With MACE-MPA-0 (machine-learned potential), we obtain for Tl2CdSnTe4 (space group No. 121) (uniaxial strain ε = +0.75% along [110]) an energy relative to the unstrained cell of 0.137 meV/atom and a uniaxial stress, positive in tension of 0.165 GPa.

Calculations on FePtNi6 (space group No. 225) (under uniaxial strain of -4.5% in the [111] direction, other dimensions fixed) with EAM (force field) yield an energy relative to the unstrained cell of 27.31 meV/atom and a uniaxial stress, positive in tension of -18.36 GPa.

With HSE06, we obtain for CdZnSeTe (space group No. 156) (-1.5% biaxial strain parallel to (10-10)) (remark: doubtful: it includes the strain energy of another functional's geometry) an energy relative to the unstrained cell of 0.812 meV/atom.

With SevenNet-l3i5 (machine-learned potential), we obtain for Nb3Sb (space group No. 223) (-0.8% biaxial strain parallel to (001)) an energy relative to the unstrained cell of 2.189 meV/atom and a mean in-plane stress, positive in tension of -2.351 GPa.

With SevenNet-0 (machine-learned potential), we obtain for MgAlCH (space group No. 123) (uniaxial strain ε = -0.75% along [110]) (remark: doubtful: it relaxed to a cell whose proportions differ from the given one's by over 8%) an energy relative to the unstrained cell of 0.507 meV/atom and a uniaxial stress, positive in tension of -2.283 GPa.

With PW91, we obtain for wurtzite Si0.5Ge0.5 (under uniaxial strain of -2.25% in the [1-100] direction, other dimensions fixed) an energy relative to the unstrained cell of 5.711 meV/atom and a uniaxial stress, positive in tension of -3.720 GPa.

Calculations on SnS2 (space group Fd-3m) (+0.75% biaxial strain in the (001) plane) with PBE yield an energy relative to the unstrained cell of 0.480 meV/atom and a mean in-plane stress, positive in tension of 0.457 GPa.

With MACE-MPA-0 (machine-learned potential), we obtain for chalcopyrite MgSiN2 (space group I-42d) (+2.25% biaxial strain in the (001) plane) an energy relative to the unstrained cell of 4.766 meV/atom and a mean in-plane stress, positive in tension of 3.154 GPa.

With MACE-MPA-0 (machine-learned potential), we obtain for CdZnS2 (space group P-4m2) (+1.5% biaxial strain in the (001) plane) an energy relative to the unstrained cell of 1.989 meV/atom and a mean in-plane stress, positive in tension of 0.914 GPa.

Calculations on Ge7Si (space group P3m1) (-1% biaxial strain in the (0001) plane) with PBE yield an energy relative to the unstrained cell of 2.302 meV/atom and a mean in-plane stress, positive in tension of -1.658 GPa.

With SevenNet-l3i5 (machine-learned potential), we obtain for BaSrCoNiO5 (space group Pmmm) (-1.5% biaxial strain in the (100) plane) an energy relative to the unstrained cell of 3.429 meV/atom and a mean in-plane stress, positive in tension of -2.793 GPa.

Calculations on a nanosheet of Sb2SeTe2 (strained -0.8% along both in-plane axes) with PET-MAD-S 1.6 (machine-learned potential) yield an energy relative to the unstrained cell of 0.978 meV/atom and a mean in-plane stress, positive in tension of -0.656 N/m.

With MACE-MPA-0 (machine-learned potential), we obtain for Sr2CuSbO6 (space group No. 225) (uniaxial strain ε = +1% along [001]) an energy relative to the unstrained cell of 0.396 meV/atom and a uniaxial stress, positive in tension of 0.941 GPa.

Calculations on Sc2Ti2O7 (space group No. 12) (+1.5% (010) biaxial strain, out-of-plane dimension fixed) with rigid-ion Morse (force field) yield an energy relative to the unstrained cell of 5.878 meV/atom and a mean in-plane stress, positive in tension of 4.567 GPa.

Calculations on zinc-blende cadmium sulphide (space group No. 216) (-1.5% biaxial strain parallel to (111)) with Stillinger-Weber (force field) yield an energy relative to the unstrained cell of 4.962 meV/atom and a mean in-plane stress, positive in tension of -2.180 GPa.

Calculations on Ba2LaTaO6 (space group No. 148) (-1% biaxial strain parallel to (0001)) with PET-OMat-S (machine-learned potential) yield an energy relative to the unstrained cell of 2.055 meV/atom and a mean in-plane stress, positive in tension of -1.980 GPa.

Calculations on In3GaP4 (space group P-4m2) (+1.6% biaxial strain in the (001) plane) with PBE+D3 yield an energy relative to the unstrained cell of 3.266 meV/atom and a mean in-plane stress, positive in tension of 1.421 GPa.

Calculations on gallium nitride (GaN) (+0.75% biaxial strain parallel to (0001)) with GFN1-xTB (tight binding) yield an energy relative to the unstrained cell of 0.971 meV/atom and a mean in-plane stress, positive in tension of 1.581 GPa.

Calculations on cubic perovskite LAO (uniaxial strain ε = +3% along [110]) with CHGNet 0.3.0+D3(BJ) (machine-learned potential) yield an energy relative to the unstrained cell of 7.968 meV/atom and a uniaxial stress, positive in tension of 7.728 GPa.

Calculations on a nanosheet of PbZrBr6 (strained +1.5% along both in-plane axes) with PET-OMAD-S (machine-learned potential) yield an energy relative to the unstrained cell of 1.240 meV/atom and a mean in-plane stress, positive in tension of 0.219 N/m.

Calculations on a nanosheet of ordered MoSe0.5S1.5 (strained -1.6% along both in-plane axes) with Stillinger-Weber (force field) yield an energy relative to the unstrained cell of 6.331 meV/atom and a mean in-plane stress, positive in tension of -2.273 N/m.

Calculations on silica (SiO2) (space group No. 33) (-1.5% biaxial strain parallel to (001)) with Vashishta (force field) yield an energy relative to the unstrained cell of 1.268 meV/atom and a mean in-plane stress, positive in tension of -0.961 GPa.

Calculations on beta-germanium nitride (uniaxial strain ε = +1.2% along [1-100]) with MACE-MPA-0+D3(BJ) (machine-learned potential) yield an energy relative to the unstrained cell of 0.799 meV/atom and a uniaxial stress, positive in tension of 1.900 GPa.

Calculations on AlGaB4N6 (space group No. 6) (-2% biaxial strain parallel to (001)) with CHGNet 0.3.0 (machine-learned potential) yield an energy relative to the unstrained cell of 9.505 meV/atom and a mean in-plane stress, positive in tension of -9.930 GPa.

With LDA, we obtain for GeBi2Sb2Se7 (space group No. 156) (+0.5% biaxial strain parallel to (0001)) an energy relative to the unstrained cell of 0.383 meV/atom and a mean in-plane stress, positive in tension of 0.491 GPa.

With PBE+D3, we obtain for ordered ZnS0.5Te0.5 (space group No. 160) (-1.6% biaxial strain parallel to (0001)) an energy relative to the unstrained cell of 4.423 meV/atom and a mean in-plane stress, positive in tension of -1.851 GPa.

Calculations on MgScSe2I (space group I-4m2) (+0.75% shear strain between [001] and [100]) with PET-OMAD-S (machine-learned potential) yield an energy relative to the unstrained cell of 0.065 meV/atom and a shear stress of 0.108 GPa.

Calculations on Li5NCl2 (space group No. 166) (uniaxial strain ε = -0.75% along [1-100]) with r²SCAN+D3(BJ)-ATM yield an energy relative to the unstrained cell of 0.204 meV/atom and a uniaxial stress, positive in tension of -0.665 GPa.

Calculations on ordered Ge0.25Si0.75 (space group No. 5) (-4.5% biaxial strain parallel to (001)) with PBE yield an energy relative to the unstrained cell of 45.90 meV/atom and a mean in-plane stress, positive in tension of -7.410 GPa.

With PBEsol, we obtain for monoclinic LiYO2 (space group No. 14) (uniaxial strain ε = -1.2% along [010]) an energy relative to the unstrained cell of 0.793 meV/atom and a uniaxial stress, positive in tension of -1.630 GPa.

Calculations on HfNCl (space group R-3m) (+1.6% biaxial strain in the (0001) plane) with PBE+D3(BJ) yield an energy relative to the unstrained cell of 6.587 meV/atom and a mean in-plane stress, positive in tension of 3.773 GPa.

With WC, we obtain for KYS2 (space group No. 166) (uniaxial strain ε = +0.5% along [11-20]) an energy relative to the unstrained cell of 0.161 meV/atom and a uniaxial stress, positive in tension of 0.404 GPa.